Computed values

r2SCAN+rVV10 run on SnMgNa2S4 [P2/m, #10] finished: formation energy from the elements = -1.21 eV atom⁻¹
G₀W₀@r2SCAN run on AlScO3 perovskite [Pnma, #62] finished: calculated G0W0+SOC direct band gap = 7.82 eV, calculated difference between the direct and fundamental band gaps (G0W0+SOC) = 0.15 eV